First-principles data

CuAlSeS [Cc]; DFT-r2SCAN; rms vibrational amplitude of copper along a single axis at T = 0 K 0.053 Å; rms vibrational amplitude of aluminum along a single axis at T = 0 K 0.052 Å; rms vibrational amplitude of selenium along a single axis at T = 0 K 0.041 Å; rms vibrational amplitude of sulfur along a single axis at T = 0 K 0.050 Å
arsenopyrite iron arsenic sulfide; r2SCAN + SOC (remark: The undoped crystal's own electrons and holes change the coefficient by 10 μV/K or more up to 10¹⁸ per cm³ at 600 K and up to 10²⁰ at 900 K, and the second set's often at heavier doping and lower temperature too. Those values, of which some even have their sign reversed, hang on the gap, and on giving electrons and holes the same relaxation time. r2SCAN usually makes a gap too narrow); intrinsic conductivity normalised by the scattering time τ along the axis of highest σ at 600 K 0.0055 ×10¹⁸ per Ω m s; intrinsic conductivity normalised by the scattering time τ along the axis of highest σ at 900 K 0.13 ×10¹⁸ per Ω m s; undoped σ/τ along the second-best conducting axis at 600 K 0.0054 ×10¹⁸ per Ω m s; undoped σ/τ along the second-best conducting axis at 900 K 0.12 ×10¹⁸ per Ω m s; σ3/τ (undoped, 600 K) 0.0043 ×10¹⁸ per Ω m s; σ3/τ (undoped, 900 K) 0.10 ×10¹⁸ per Ω m s
RbSm2CuSe4 [Cmcm]; r2SCAN+rVV10; vib. free energy (50 K) 21 meV per atom; vib. free energy (100 K) 15 meV per atom; vib. free energy (200 K) -10 meV per atom; vib. free energy (298 K) -48 meV per atom; vib. free energy (600 K) -206 meV per atom; vib. free energy (1000 K) -476 meV per atom
Ge2As2Se5 [P-3m1], conduction electrons; HSE06 + SOC; thermoelectric power at 300 K and a carrier density of 1e+18 cm⁻³ -491 μV K⁻¹; thermoelectric power at 300 K and a carrier density of 1e+19 cm⁻³ -296 μV K⁻¹; thermoelectric power at 300 K and a carrier density of 1e+20 cm⁻³ -118 μV K⁻¹; thermoelectric power at 300 K and a carrier density of 1e+21 cm⁻³ -53 μV K⁻¹
Zn3GaRhO6 [R3m]; r2SCAN + SOC (remark: The undoped crystal's own electrons and holes change the coefficient by 10 μV/K or more up to 10¹⁸ per cm³ at 600 K and up to 10¹⁹ at 900 K, and the second set's often at heavier doping and lower temperature too. Those values, of which some even have their sign reversed, hang on the gap, and on giving electrons and holes the same relaxation time. r2SCAN usually makes a gap too narrow. HSE06 gives these bands a gap of 2.30 eV; The holes are so heavy that they may hop rather than move in bands, which the calculation assumes); undoped Seebeck coefficient at 600 K -636 μV K⁻¹; undoped Seebeck coefficient at 900 K -426 μV K⁻¹
GeAs2-type silicon diphosphide; r2SCAN + SOC; intrinsic σ/τ along the a axis at 900 K 0.0010 ×10¹⁸ per Ω m s; ratio of b-axis electrical conductivity to relaxation time at 900 K without doping 0.00086 ×10¹⁸ per Ω m s; ratio of c-axis electrical conductivity to relaxation time at 900 K without doping 0.0059 ×10¹⁸ per Ω m s
scandium oxyorthosilicate (Sc2SiO5) [I41/amd]; DFT-r2SCAN; εs 13.2
LaMg2TaN4 [Pmn21]; DFT-r2SCAN (remark: signs depend on the cell's orientation); e15 0.12 C/m²; e24 0.57 C/m²; e31 0.53 C/m²; e32 0.52 C/m²; e33 -1.09 C/m²
CaMg2SbN [P4/mmm], absolute temperature 300 K; DFT-r2SCAN; lattice thermal conductivity κL in the a direction 6.3 W m⁻¹ K⁻¹; κ_lat (b axis) 6.3 W m⁻¹ K⁻¹; lattice part of the thermal conductivity along c 4.2 W m⁻¹ K⁻¹
clinopyroxene CaZnGe2O6, positive charge carriers (holes); r2SCAN + SOC (remark: The holes are so heavy that they may hop rather than move in bands, which the calculation assumes); thermoelectric power at 900 K and a carrier density of 1e+18 cm⁻³ 860 μV K⁻¹; thermoelectric power at 900 K and a carrier density of 1e+19 cm⁻³ 662 μV K⁻¹; thermoelectric power at 900 K and a carrier density of 1e+20 cm⁻³ 463 μV K⁻¹; thermoelectric power at 900 K and a carrier density of 1e+21 cm⁻³ 266 μV K⁻¹
YAg3P2S8 [C2/c]; DFT-r2SCAN; Δa/a (%) per 1% ΔV/V 0.52; per cent change in b-axis length for a unit-cell volume change of 1 per cent 0.30; % change in c per 1% change in cell volume 0.22
CuInSiTe4 [I-4]; r2SCAN+rVV10 and r2SCAN; stiffness coefficient c11 53.8 GPa; stiffness coefficient c12 18.5 GPa; stiffness coefficient c13 30.0 GPa; stiffness coefficient c33 46.5 GPa; stiffness coefficient c44 28.0 GPa; stiffness coefficient c66 19.1 GPa
Ba2MnAs2 [Ibam], absolute temperature 300 K; r2SCAN+rVV10; lattice thermal conductivity κL in the a direction 1.7 W m⁻¹ K⁻¹; κ_lat (b axis) 1.4 W m⁻¹ K⁻¹; lattice part of the thermal conductivity along c 2.5 W m⁻¹ K⁻¹
PO2F [P212121]; r2SCAN+rVV10; maximum phonon frequency 1428 cm-1; ωLO,max at Γ 1428 cm-1; average phonon wavenumber 522 cm-1; Debye temperature θD from the average phonon frequency 1001 K; largest phonon band gap 193 cm-1; vibrational energy at 0 K 97.0 meV per atom
PbCdOCl2 [P21/c], electrons; HSE06 + SOC; thermoelectric power at 900 K and a carrier density of 1e+18 cm⁻³ -711 μV K⁻¹; thermoelectric power at 900 K and a carrier density of 1e+19 cm⁻³ -513 μV K⁻¹; thermoelectric power at 900 K and a carrier density of 1e+20 cm⁻³ -318 μV K⁻¹; thermoelectric power at 900 K and a carrier density of 1e+21 cm⁻³ -135 μV K⁻¹
BaPtSi [P213]; DFT-r2SCAN; electrical resistivity at 300 K 30.0 uOhm cm